First-principles data

r2SCAN+rVV10 run on CuSnCl3 (0001) surface (No. 167) (remark: may be polar) finished: surface energy = 0.29 J/m2
r2SCAN+rVV10 run on AgMn2AlTe4 (213) surface (No. 82) (remark: may be polar) finished: surface energy = 0.55 J/m2